First-principles data

Task: estimate the HISS result for the (001) surface of ordered Sn$_{0.25}$Ge$_{0.75}$ (Cmcm, No. 63) (slab thickness 4.2 Å, H-passivated) (remark: doubtful: this k-mesh is coarse for a metal).
Answer: CBM depth below vacuum 2.86 eV

Task: estimate the r2SCAN+D3(BJ) result for a sheet of InSiS3 (P-31m) (1 layer).
Answer: CBM depth below vacuum 4.17 eV

Q: What does TM give for the (010) surface of Sc2Ga3AlN6 (Cmmm) (19.2 Å film)?
A: The CBM depth below vacuum is 3.23 eV.

Task: estimate the HISS result for the (010) surface of CuFe$_{2}$S$_{3}$ (Pnma, No. 62) (film thickness 4.8 Å) (remark: doubtful).
Answer: CBM depth below vacuum 5.27 eV

Q: What does LDA give for the (001) surface of yttrium disulfide (YS$_{2}$) (P2$_{1}$/c, No. 14) (film thickness 3.9 Å)?
A: The CBM depth below vacuum is 4.09 eV.

Task: estimate the r2SCAN result for the (010) surface of AuCuF$_{6}$ (P2$_{1}$/c, No. 14) (film thickness 5.5 Å).
Answer: CBM depth below vacuum 8.54 eV

Task: estimate the PBEsol+D3 result for the (100) surface of In2GaAl2Sb5 (I-4m2) (8.9 Å film).
Answer: CBM depth below vacuum 3.86 eV

Q: What does HSE06 give for the (11$\bar{2}$0) surface of NaLuPo$_{2}$ (R$\bar{3}$m, No. 166) (film thickness 6.6 Å)?
A: The CBM depth below vacuum is 3.29 eV.

Task: estimate the TASK result for the (110) surface of calcium squarate (CaC$_{4}$O$_{4}$) (I4$_{1}$/amd, No. 141) (film thickness 9.7 Å).
Answer: CBM depth below vacuum 2.81 eV

Task: estimate the r2SCAN+D3(BJ) result for a sheet of Bi$_{5}$SbS$_{4}$Te$_{5}$ (Cm, No. 8) (2 ML) (remark: doubtful).
Answer: CBM depth below vacuum 4.64 eV

Task: estimate the vdW-DF3-opt1 result for the (110) surface of Cd2OS (I-42d) (5.8 Å film).
Answer: CBM depth below vacuum 4.71 eV

Task: estimate the r2SCAN+D3(BJ) result for the (110) surface of ordered CdSe$_{0.5}$Te$_{0.5}$ (I$\bar{4}$2d, No. 122) (film thickness 8.9 Å).
Answer: CBM depth below vacuum 3.98 eV